Computed values

- Li2Y (space group Fd-3m, no. 227): DFT (PBE) Poisson's ratio (Hill average) 0.324, longitudinal speed of sound in a polycrystal 4.081 km/s, transverse speed of sound in a polycrystal 2.081 km/s, elastic Debye temperature 241.7 K
- delta′-niobium nitride (space group P6_3/mmc, no. 194): PET-OMat-S (machine-learned potential) lowest optical phonon at the zone centre (negative if imaginary) 184.0 cm⁻¹
- AuAlOSe (space group Pmm2): r2SCAN+D4 (remark: doubtful: it includes the strain energy of another functional's geometry) energy of formation -0.9 eV per atom
- WMoS3Se (space group P3m1, no. 156), -3% [1-100] uniaxial strain: GFN1-xTB (tight binding) (remark: doubtful) mean electron mass 1.25 electron masses
- GeZrO4 (space group P21/m): DFT (PBE) shortest distance from Zr to its first shell of neighbours 1.932 Å, longest distance from Zr to its first shell of neighbours 2.227 Å
- TiSi3O8 (space group P3m1, no. 156), +4.5% biaxial strain parallel to (10-10): hybrid DFT (HSE06) calculated smallest direct gap 5.515 eV
- WTe2, sheet, -0.5% biaxial strain in its plane: Stillinger-Weber (force field) lowest optical phonon at the zone centre (negative if imaginary) 111.2 cm⁻¹
- PtCdGa4Bi4 (space group C222, no. 21), at 4.5 gigapascals: BLYP density of states within about 0.2 eV of the Fermi level 0.481 states/eV per atom
- α-tin monoxide, +1.5% biaxial strain parallel to (001): DFT-LDA energy relative to the unstrained cell 3.865 meV/atom, mean in-plane stress, positive in tension 2.514 GPa
- Hg5SSe4 (space group I-4m2): DFT (PBEsol) volume 28 Å³ per atom
- sodium lanthanum titanate (space group P4/mmm, no. 123), at 12 gigapascals: revPBE+U volume 11 Å³ per atom
- W4CoNi (space group R-3m): DFT (PBEsol) density 15.26 g/cm³, mean distance to the nearest neighbour 2.393 Å, lattice constant a 4.212 Å, lattice constant c 18.12 Å, mean distance from the Ni site to its 8 nearest neighbours 2.487 Å